{"formula": "Hf3Zr2S9Te", "case": "two-dimensional crystal", "xc": "PBEsol", "remark": "doubtful", "electron affinity (EA) [eV]": 5.15}
{"formula": "Ga4Ge2SeS", "sg": "I-4", "xc": "r2SCAN", "volume per atom [Å³/atom]": 23.0}